Calculated properties

Compound & Symmetry & Method & Calculated band gap [eV] \\
\hline
ordered TlIn₀.₅Ga₀.₅F₃ & Fm-3m & DFT-PBEsol & 1.99 \\
Mn₄H₅ & P-42m & DFT-PBE & 0.00 \\